Computed values

formula & symmetry & functional & exfoliation energy [meV/Å²] & exfoliation energy [meV/atom] & exfoliation energy from a better stacking [meV/Å²] \\
\hline
Cu2WS4 & P-42m & r2SCAN+rVV10 & 17.5 & 72 & 19.1 \\